CuIn₂Se₃Cl(010) surface in Cm, 4.1 Å thick layer by DFT (LDA) => ionization potential 5.51 eV